Calculated properties

bare W(110) versus amorphous Si3N4 with 4.3 NH2 and 4.3 NH per nm², initial uptake of tetrakis(dimethylamido)hafnium after the inhibitor iodoethane (100 Pa; a full layer wherever it stays), precursor at 10 Pa
functional: transition-state theory on optB88-vdW//r2SCAN+rVV10 (no better than guessing on published processes)
remark: r2SCAN+rVV10 missed its lab check on sticking probabilities; first steps on ideal surfaces, not a film's selectivity; one patch of a glass that a learned potential made; the slab has a lower form; this approach missed its lab check on selectivity; uptake on W(110) may be too high
log10 of the W(110)/Si3N4 uptake rate ratio at 250 °C: -10.1
log10 of the W(110)/Si3N4 uptake rate ratio at 350 °C: -8.5